Crystal  Space group  System  Theory  Remark  Surface energy σ [J/m^2]
SrIrCoO6  P312  (11-20) surface plane, thickness t = 7.6 Å  GGA-PBEsol  doubtful  1.04
TaNi2Al5  I4/mmm  (100) surface, 9.8 Å film  GGA-PBEsol  -  1.89
CaAg2SnS4  I-42m  (100) surface plane, thickness t = 15.3 Å  GGA-PBEsol  -  0.64
CaYCu2Ge2  P-3m1  (11-20) surface plane, thickness t = 4.2 Å  PET-OMAD-S (machine-learned potential)  -  1.23
Cu2SiSeTe2  Cmc2_1  (010) surface plane, thickness t = 3.5 Å  GGA-PBEsol  -  0.31
RbKSe5  Cm  (010) surface plane, thickness t = 21.0 Å  GGA-PBEsol  -  0.26
MnCo5Zn2  I4/mmm  (100) surface plane, thickness t = 8.0 Å  SevenNet-l3i5 (machine-learned potential)  -  1.24
MgV2Rh3  P4/mmm  (101) surface plane, thickness t = 10.9 Å  HSE12  doubtful: it includes the strain energy of another functional's geometry  1.78
LaIrGe  P6_3/mmc  (11-20) surface plane, thickness t = 8.5 Å  r2SCAN+SOC  doubtful: it includes the strain energy of another functional's geometry  1.27
CaLaNi4Ge2  P-6m2  (11-20) surface plane, thickness t = 10.2 Å  GGA-PBEsol  -  1.46
CsPo  P6_3/mmc  (11-20) surface plane, thickness t = 9.3 Å  PBEsol+D3  -  0.32
Mn2Ga5  P4/mbm  (100) surface, 13.0 Å film  GGA-PBEsol  -  1.38
RaGaAs  P3m1  (11-20) surface plane, thickness t = 13.1 Å  r²SCAN  -  0.39
Rh2CoSe6  C2/m  (110) surface, 14.3 Å film  r²SCAN  -  1.14
Sr6GeN2  C2/m  (110) surface plane, thickness t = 9.5 Å  PET-OMat-S (machine-learned potential)  -  0.23
TlCoBiCl6  P312  (11-20) surface plane, thickness t = 10.0 Å  GGA-PBEsol  -  0.15